[HSE06] HfBi₂ in Pnnm, No. 58, r²SCAN meta-GGA geometry, axes labelled b, a, c from longest to shortest (remark: without dispersion, so weakly bound layers or chains may lie too far apart): Fermi velocity averaged over the Fermi surface = 4.50 ×10⁵ m/s
[transition-state theory on r2SCAN+rVV10] FSG (SiOF) with 7 at.% F (modeled as Si₃₆F₈O₆₈), reaction Si-F + HCl → Si-Cl + HF of one molecule with one Si-F bond, one 1.58 Å bond sampled as typical, leaving F initially bonded to 1 Si, attacked Si lying 1.58 Å from its F neighbour and 1.60, 1.60 and 1.62 Å from its three O neighbours (remark: not checked against measurements; the glass is a bond-switching model; no tunnelling or back reaction): common logarithm of the preexponential factor A in s⁻¹ (T = 25 °C, zero-point contribution included) = 12.0, log₁₀ k (k in s⁻¹, from the reactant complex, 400 °C) = -3.5, log10 per-bond rate (s⁻¹, equilibrated with 1 bar of gas, 400 °C) = -6.5, common logarithm of the preexponential factor A in s⁻¹ (T = 400 °C, zero-point contribution included) = 11.5, log₁₀ k (k in s⁻¹, from the reactant complex, 900 °C) = 2.7, log10 per-bond rate (s⁻¹, equilibrated with 1 bar of gas, 900 °C) = -1.3
[r2SCAN+rVV10] wurtzite ZnO doped with 66.7% Mg on the cation sites, (0001) thin film under +1% biaxial strain, one quasirandom Mg₃₂Zn₁₆O₄₈ supercell (remark: not checked against measurements): longitudinal bulk acoustic wave velocity along the c axis, open circuit = 7.04 km/s
[transition-state theory on r2SCAN+rVV10] clean (0001) facet of Ru, reaction Ru(dmpd)2 → C14H21Ru* + H* (by C-H scission; Ru(dmpd)2 = bis(2,4-dimethylpentadienyl)ruthenium), lateral cell area 1.01 nm², under 10 Pa of gas (remark: this method missed its lab check on sticking probabilities; crowded by its periodic images): log10 of the back-reaction rate constant in s⁻¹ at 250 °C = 5.2, log10 of the reactive sticking coefficient at 250 °C = 0.0
[LC-ωPBE-D3(BJ)/SMD//B3LYP-D4] formation of NH₃ and ZrCl(OH)₃ from HCl and Zr(OH)₃(NH₂) in aqueous solution, 1 M undissociated species in pure water, implicit solvent only (remark: checked against only a few measurements): ΔG_rxn at 25 °C = -103.6 kJ/mol
[HSE06 + Boltzmann transport with a constant mean free path] CrB-type ScSi, r²SCAN meta-GGA geometry, axes labelled b, a, c from longest to shortest (remark: not checked against measurements): relative resistivity change in a transverse magnetic field (orbital effect, averaged over three axes, B times mean free path of 100 T nm) = 0.64 %, relative resistivity change in a transverse magnetic field (orbital effect, averaged over three axes, B times mean free path of 1000 T nm) = 27 %, longitudinal orbital magnetoresistance Δρ/ρ at Bℓ = 100 T nm, averaged over three axes = 0.37 %, longitudinal orbital magnetoresistance Δρ/ρ at Bℓ = 1000 T nm, averaged over three axes = 15 %
[PBEsol (partly with r2SCAN force constants) + T-matrix] wurtzite GaN, yttrium dopant on a gallium site, charge-neutral (remark: not checked against measurements; from a small supercell, whose images affect the defect strongly): resonant frequency of phonon–defect scattering = 3.1 THz
[LC-ωPBE-D3(BJ)/SMD//B3LYP-D4] oxidation of the Ga–P bond in the GaP cluster model GaCl₂(H₂O)-PH₂ by Br₂ in aqueous solution, with 3 extra water molecules treated explicitly, 1 mol L⁻¹ etchant, oxidation via a multistep mechanism (remark: this method missed its lab check; the change with temperature is unreliable; the metal has fewer neighbors than in many solids, so may react far more easily than its film; the metal may hold too few waters; ωB97M-V's barriers on metals are below measured ones): log10 k (Eyring, per bond, k in s⁻¹, 80 °C, 1 M etchant) = 6.1
[r²SCAN] amorphous In-Zn oxide (In:Zn = 1:3), Zn atom (bonded to 4 O; 3.90 Å from the defect) at interstitial H (charge -1; as H on metal; nearest metals Zn at 1.7 Å, Zn at 1.7 Å, In at 2.6 Å, Zn at 2.8 Å and Zn at 3.0 Å) (remark: such values missed their lab check; a learned potential made the glass; usually not the lowest form at this charge; includes a lasting rearrangement of the glass): zinc-67 quadrupolar coupling C_Q = 18.8 MHz, quadrupolar asymmetry = 0.44
[r²SCAN] one F atom replacing one O atom in amorphous In-Ga-Zn oxide (In:Ga:Zn atomic ratio 1:4:1), E_F at the CBM, chemical potentials referenced to ½F₂ and ½O₂ (remark: a learned potential made the glass; not checked against measurements): standard deviation of the formation energy over sites, charge state +1 = 0.40 eV
[TASK on r2SCAN geometries] B-substituted SiGe (F-43m, Si-site dopant fraction 6.25%, dopant concentration 1.5×10²¹ cm⁻³), neutral dopants arranged periodically in an ordered alloy, fixed undoped r2SCAN cell, without spin-orbit interaction (remark: not checked against measurements): L-valley energy relative to the conduction band minimum in the undoped host = 0.541 eV, dopant-induced change in the L-valley offset from the conduction band edge = -0.061 eV
[HSE06] (N₂)_i in amorphous In–Ga–Zn–O (In:Ga:Zn = 3:2:1), site beside a cavity, molecular N₂ when q = 0, no metal–N bond at either end, n-type limit with E_F at the CBM, vs. N₂ gas (remark: a learned potential made the glass; not checked against measurements; without dispersion; one site in one model): E^f (q = 0) = 1.82 eV
[ωB97M-V/C-PCM//B3LYP-D4] formation of NH₃ and SiCl(NH₂)₃ from HCl and Si(NH₂)₄ in aqueous solution, 1 M undissociated species in pure water, implicit solvent only (remark: checked against only a few measurements): ΔG_rxn at 25 °C = -54.1 kJ/mol
[r2SCAN-D4//ωB97X-D3(BJ)] dissociative attachment process e + IrF₂Cl → Cl + IrF₂⁻ in the gas phase (remark: not checked against measurements): thermochemical threshold at 0 K = 0.24 eV
[B2GP-PLYP-D3(BJ)//ωB97X-D3(BJ)] reaction ReOCl₂(g) + e⁻ → ReCl₂⁺(g) + O⁻(g) + e⁻ (remark: not checked against measurements): thermochemical threshold at 0 K = 14.25 eV
[rev-vdW-DF2] dissociation of adsorbed SiF₃N(CH₃)₂ into adsorbed N(CH₃)₂ and SiF₃ on the Si-terminated C54 TiSi₂(111) surface (remark: the barrier may be too low, as DFT didn't follow the whole path; DFT didn't follow the whole path): length of the breaking N-Si bond in the transition state = 2.46 Å, imaginary frequency of the transition state (magnitude, rigid slab) = 16 cm^-1, Bader charge on the adsorbate in the transition state (net) = -0.97 e, ΔE_ZPE‡ for the forward reaction = -0.04 eV
[r2SCAN + T-matrix and Boltzmann transport] 4H-SiC in P6₃mc, No. 186, fluorine dopant on a carbon site, 4H polytype, hexagonal (h) C site, neutral, 1 unpaired electron, F relaxed off the site, 1e20 defects/cm³, 300 K, relaxation-time approximation (remark: this method missed its lab check; leaves out scattering by the defect's spin or reorientation; may not be converged in the phonon mesh; rough, as a distortion around the defect is nearly unstable): phonon frequency at 50% thermal conductivity accumulation = 2.4 THz, MFP at the 50% point of the phonon thermal conductivity accumulation function = 1900 nm
[r2SCAN-D4//PBE0-D3(BJ)] the gas-phase reaction Mo(NEtMe)6 → MoH(NEtMe)5 + MeN=CHMe (remark: not checked against measurements): enthalpy of reaction at 298 K = 119.1 kJ/mol
[ωB97M-V//ωB97X-D3(BJ)] the gas-phase ligand exchange WF6 + Al(N(CH3)2)3 → W(N(CH3)2)F5 + Al(N(CH3)2)2F (remark: not checked against measurements): singlet TS enthalpy at 298 K with respect to the isolated reactants (step 2 of 2) = -91.3 kJ/mol
[DD-PBE0 on HSE06 geometries] MgO in Fm3̄m, No. 225, carbon dopant on an oxygen site, charge +3, spin 1/2, about Cs symmetry, nucleus: O with 6 Mg at 2.07 to 2.15 Å, 2.48 Å from the atom with the most spin (remark: this charge is never the stable one): Fermi contact hyperfine coupling a_iso of ¹⁷O = -28.1 MHz, anisotropic part b of the ¹⁷O hyperfine interaction (A∥ = a_iso + 2b) = -9.10 MHz, ¹⁷O quadrupolar coupling constant C_Q = 0.82 MHz, Voronoi spin population of the atom = 0.053 electrons
[r2SCAN+rVV10] OH-terminated α-Al₂O₃(0001) with 15.3 bridging OH nm⁻², band of the bend of OH bonded to two Al (one mode per cell) at the reacting site after the step O-H* + SiH3(NSi2H6) → O-SiH3* + disilazane, cell covering 1.4 square nanometres (remark: the product may have lower forms): assigned motion's contribution to the vibrational band = 79 %
[HSE06] a-InGaO_x (In:Ga = 2:1) (remark: a learned potential made the glass): In weight in the lowest unoccupied state = 36 %, Ga weight in the lowest unoccupied state = 11 %, O weight in the lowest unoccupied state = 53 %
[r²SCAN] W in Im3̄m, No. 229, Fe_W at the unstable stacking fault along the 1/2[111̄] slip path on (112): local magnetic moment on Fe in the site adjacent to the fault plane = 2.58 μB, magnetic moment of Fe far from the fault = 2.73 μB
[PBEsol + transition-state theory with r2SCAN vibrations] IrAl in Pm3̄m, No. 221, V_Ir-V_Al divacancy (remark: the same calculation in r2SCAN missed its lab check on diffusion in compounds; a lower path may exist): log10(D_defect / cm² s⁻¹) at 300 °C = -24.9